{"compound": "MoSe2", "system": "2D sheet, bilayer, 180° twist, Se on top of Mo", "method": "HSE06@PBE", "electron affinity (EA) [eV]": 3.61}
{"compound": "MoWSi2C4", "space_group": "P3m1", "system": "periodic 1/1 multilayer", "method": "MACE-MPA-0 (machine-learned potential)", "ΔEf [eV atom⁻¹]": 0.15}